Formula; Space group; Case; Method; Result
Al₁₀ZnO₁₆; R3m, #160; -; r²SCAN+rVV10; cell volume per atom 9.2 A^3/atom
IrTa₁₁Si₂₄; C2, #5; -; DFT (r2SCAN); "modulus of rigidity 147 GPa; elastic modulus 353 GPa"
(221)-oriented B2 PtSc surface; Pm3̄m, #221; -; r²SCAN+rVV10; electron work function 3.46 eV
NbSr₂O₄; I4/mmm, #139; -; DFT (r2SCAN); "elongation of the equilibrium morphology 1.04; flatness of the Wulff polyhedron 1; weighted surface energy γ̄ (Wulff shape) 0.897 J m-2; 5 nm particle formation energy -2.935 eV/atom"
hydrohalite (NaCl·2H₂O); -; -; r²SCAN+rVV10; net magnetic moment μ 0.00 μB per atom
Zr₇YBa₁₆O₃₂; P4/mmm, #123; -; DFT (r2SCAN); "density 5.95 g cm⁻³; ΔE vs. competing phases 14 meV atom⁻¹; crystal binding energy relative to isolated atoms 6.31 eV/atom; DOS at the Fermi level 0.21 per eV per atom"
BiAs₂S₄; P1, #1; -; DFT (r2SCAN); optical dielectric constant calculated with r2SCAN 9.54
Sb₈Se₃; R3̄m, #166; -; r²SCAN+rVV10; "density 6.24 g cm⁻³; ΔE vs. competing phases 18 meV atom⁻¹; crystal binding energy relative to isolated atoms 2.86 eV/atom; DOS at the Fermi level 0.06 per eV per atom"
SnZr₃O₈; P1, #1; -; DD-r²SCANH with spin-orbit coupling; theoretical E_gap 5.95 eV
Bi₂GeSe₄; R3̄m, #166; -; hybrid DFT (HSE06); "theoretical minimum direct band gap 0.86 eV; theoretical electronic band gap Eg with SOC included 0.32 eV"
Ga₂Sc₇Te₂; Imm2, #44; -; r²SCAN+rVV10; ΔEf -0.81 eV/atom
Li3CuO3; P42/mnm; (201) surface; r²SCAN+rVV10; surface formation energy 1.06 J m-2